At the LAK on r2SCAN geometries level, a Ga atom (bonded to 4 O; 3.08 Å from the defect) at interstitial H (charge -1; as H on metal; nearest metals Zn at 1.6 Å, In at 2.0 Å, Ga at 2.9 Å, Ga at 3.1 Å and In at 3.3 Å) in reduced-density amorphous InGaZnO4 (ρ = 5.24 g cm⁻³) (remark: such values missed their lab check; a learned potential made the glass; usually not the lowest form at this charge) shows a quadrupole coupling C_Q of ⁷¹Ga of 13.2 MHz.
According to HSE06 on r2SCAN geometries, a Ga atom (neighbours O at 1.81, 1.82, 1.85 and 1.91 Å; nearest metal Ga at 3.17 Å; 2.41 Å from the defect) at interstitial H (charge +1; as a hydroxyl; nearest metals Ga at 2.3 Å, Ga at 2.4 Å, Ga at 2.5 Å, In at 3.1 Å and In at 3.2 Å) in In-Ga-O in the amorphous phase (In:Ga at. ratio 1:5) (remark: such values missed their lab check; a learned potential made the glass) has a quadrupole coupling C_Q of ⁷¹Ga of 15.6 MHz and a field-gradient asymmetry η of 0.24.
According to r2SCAN with semicore states, a Ga atom (bonded to 5 O at 1.88 to 2.01 Å) (the higher in coupling of 2 such) in Ga-Zn-O in the amorphous phase (Ga:Zn at. ratio 5:1) (quenched structure 1, no defects) (remark: such values missed their lab check; a learned potential made the glass) has a quadrupole coupling C_Q of ⁷¹Ga of 22.9 MHz.
According to LAK on r2SCAN geometries, a Ga atom (bonded to 4 O at 1.83 to 1.88 Å) (the lower in coupling of 2 such) in amorphous In-Ga-Zn oxide (In:Ga:Zn = 1:3:2) (defect-free, quenched sample 1) (remark: such values missed their lab check; a learned potential made the glass) has a quadrupole coupling C_Q of ⁷¹Ga of -16.1 MHz.
According to LAK on r2SCAN geometries, a Ga atom (bonded to 4 O; 3.57 Å from the defect) at an O vacancy (charge +2; the missing O was bonded to 2 In and 1 Ga; nearest metals In at 2.1 Å, In at 2.7 Å, Ga at 3.0 Å, Ga at 3.1 Å and Ga at 3.2 Å) in amorphous In-Ga oxide (In:Ga = 1:1) (remark: such values missed their lab check; a learned potential made the glass; includes a lasting rearrangement of the glass) has a quadrupole coupling C_Q of ⁷¹Ga of -16.5 MHz.
According to HSE06 on r2SCAN geometries, a Ga atom (bonded to 4 O; 3.79 Å from the defect) at interstitial H (charge +1; as a hydroxyl; nearest metals Ga at 2.5 Å, Ga at 2.6 Å, Ga at 2.6 Å, Ga at 3.2 Å and Ga at 3.3 Å) in amorphous Ga2O3 (remark: such values missed their lab check; a learned potential made the glass) has a quadrupole coupling C_Q of ⁷¹Ga of 14.5 MHz.
According to r2SCAN, a Ga atom (bonded to 4 O; 3.59 Å from the defect) at interstitial H (charge -1; as a hydroxyl; nearest metals Zn at 2.3 Å, Zn at 2.4 Å, Ga at 2.5 Å, Ga at 2.6 Å and In at 2.6 Å) in amorphous In-Ga-Zn oxide (In:Ga:Zn = 3:1:1) (remark: such values missed their lab check; a learned potential made the glass; it may ionize in a larger cell; metals trap two of the electrons, and in HSE06 such forms are almost never as stable as charge +1) has a quadrupole coupling C_Q of ⁷¹Ga of -22.8 MHz and a field-gradient asymmetry η of 0.53.
At the r2SCAN level, a Ga atom (bonded to 4 O; 3.60 Å from the defect) at an O vacancy holding one H (charge +1; as H on metal; the missing O was bonded to 1 In and 3 Zn; nearest metals Zn at 1.7 Å, Zn at 1.9 Å, In at 2.2 Å, Zn at 2.5 Å and Ga at 3.6 Å) in amorphous In-Ga-Zn oxide (In:Ga:Zn = 1:1:4) (remark: such values missed their lab check; a learned potential made the glass; the sign means little, as η is near 1) shows a quadrupole coupling C_Q of ⁷¹Ga of 11.1 MHz and a field-gradient asymmetry η of 0.98.
According to LAK on r2SCAN geometries, a Ga atom (bonded to 5 O; 2.96 Å from the defect) at interstitial H (charge -1; as a hydroxyl; nearest metals Ga at 2.5 Å, In at 2.5 Å, Ga at 2.6 Å, Ga at 3.0 Å and Ga at 3.0 Å) in amorphous In-Ga-Zn oxide (In:Ga:Zn = 2:3:1) (remark: such values missed their lab check; a learned potential made the glass; it may ionize in a larger cell; metals trap two of the electrons, and in HSE06 such forms are almost never as stable as charge +1) has a quadrupole coupling C_Q of ⁷¹Ga of 9.3 MHz.
At the r2SCAN with semicore states level, a Ga atom (bonded to 4 O at 1.82 to 1.85 Å) in In-Ga-O in the amorphous phase (In:Ga at. ratio 1:2) (quenched structure 1, no defects) (remark: such values missed their lab check; a learned potential made the glass) shows a quadrupole coupling C_Q of ⁷¹Ga of 21.8 MHz.
At the LAK on r2SCAN geometries level, a Ga atom (bonded to 5 O; 3.88 Å from the defect) at interstitial H (charge -1; as H on metal; nearest metals Zn at 1.8 Å, In at 1.8 Å, Ga at 2.5 Å, Ga at 3.1 Å and In at 3.2 Å) in In-Ga-Zn oxide (amorphous, 2:2:1 metal atomic ratio) (remark: such values missed their lab check; a learned potential made the glass; usually not the lowest form at this charge) shows a quadrupole coupling C_Q of ⁷¹Ga of 16.1 MHz.
According to HSE06 on r2SCAN geometries, a Ga atom (bonded to 4 O; to 5 O without the defect; 1.72 Å from the defect) at an O vacancy (charge 0; the missing O was bonded to 1 In and 2 Ga; nearest metals Ga at 1.6 Å, Ga at 1.7 Å, In at 2.0 Å, Ga at 3.0 Å and Ga at 3.3 Å) in In-Ga-Zn oxide (amorphous, 1:4:1 metal atomic ratio) (remark: such values missed their lab check; a learned potential made the glass) has a quadrupole coupling C_Q of ⁷¹Ga of -8.0 MHz.
According to HSE06 on r2SCAN geometries, a Ga atom (bonded to 4 O; 3.78 Å from the defect) at interstitial H (charge +1; as a hydroxyl; nearest metals Ga at 2.3 Å, Zn at 2.4 Å, Ga at 2.5 Å, Zn at 2.7 Å and Ga at 2.9 Å) in In-Ga-Zn oxide (amorphous, 1:2:1 metal atomic ratio) (remark: such values missed their lab check; a learned potential made the glass) has a quadrupole coupling C_Q of ⁷¹Ga of 18.3 MHz.
At the HSE06 on r2SCAN geometries level, a Ga atom (bonded to 5 O; 3.18 Å from the defect) at interstitial H (charge +1; as a hydroxyl; nearest metals Ga at 2.4 Å, In at 2.6 Å, In at 2.9 Å, In at 2.9 Å and In at 3.1 Å) in In-Ga-Zn oxide (amorphous, 3:2:1 metal atomic ratio) (remark: such values missed their lab check; a learned potential made the glass; includes a lasting rearrangement of the glass) shows a quadrupole coupling C_Q of ⁷¹Ga of 3.4 MHz.
According to r2SCAN, a Ga atom (bonded to 4 O; 3.69 Å from the defect) at an O vacancy holding one H (charge +1; as H on metal; the missing O was bonded to 3 Ga; nearest metals Ga at 1.8 Å, Ga at 2.0 Å, Ga at 2.3 Å, Ga at 3.3 Å and Zn at 3.4 Å) in amorphous Ga-Zn oxide (Ga:Zn = 2:1) (remark: such values missed their lab check; a learned potential made the glass) has a quadrupole coupling C_Q of ⁷¹Ga of -10.6 MHz and a field-gradient asymmetry η of 0.54.
According to r2SCAN, a Ga atom (bonded to 4 O; 2.46 Å from the defect) at interstitial H (charge +1; as a hydroxyl; nearest metals Zn at 2.3 Å, Zn at 2.4 Å, Ga at 2.5 Å, Zn at 2.5 Å and Zn at 2.6 Å) in Ga-Zn-O in the amorphous phase (Ga:Zn at. ratio 1:2) (remark: such values missed their lab check; a learned potential made the glass) has a quadrupole coupling C_Q of ⁷¹Ga of -11.1 MHz and a field-gradient asymmetry η of 0.37.
According to r2SCAN with semicore states, a Ga atom (bonded to 4 O at 1.77 to 1.93 Å) in amorphous Ga-Zn oxide (Ga:Zn = 1:5) (defect-free, quenched sample 2) (remark: such values missed their lab check; a learned potential made the glass; the sign means little, as η is near 1) has a quadrupole coupling C_Q of ⁷¹Ga of 30.8 MHz.
At the HSE06 on r2SCAN geometries level, a Ga atom (bonded to 5 O; 2.48 Å from the defect) at an O vacancy (charge 0; the missing O was bonded to 2 Ga and 1 Zn; nearest metals Zn at 1.5 Å, Ga at 1.6 Å, Ga at 2.3 Å, Ga at 2.5 Å and Ga at 3.4 Å) in amorphous In-Ga-Zn oxide (In:Ga:Zn = 2:1:1) (remark: such values missed their lab check; a learned potential made the glass) shows a quadrupole coupling C_Q of ⁷¹Ga of -10.2 MHz.
At the HSE06 on r2SCAN geometries level, a Ga atom (bonded to 4 O at 1.80 to 1.86 Å) in In-Ga-Zn oxide (amorphous, 1:1:2 metal atomic ratio) (quenched structure 5, no defects) (remark: such values missed their lab check; a learned potential made the glass) shows a quadrupole coupling C_Q of ⁷¹Ga of -13.8 MHz.